* low-density non-crystalline InGaZnO4 (mass density 4.75 g/cm³), In atom (bonded to 5 O; 3.53 Å from the defect) at interstitial H (charge +1; as a hydroxyl; nearest metals In at 2.5 Å, In at 2.6 Å, In at 2.7 Å, Zn at 2.9 Å and Ga at 3.2 Å): LAK on r²SCAN geometries (remark: such values missed their lab check, which had only other elements; a learned potential made the glass) nuclear quadrupole interaction constant C_Q(¹¹⁵In) -282 MHz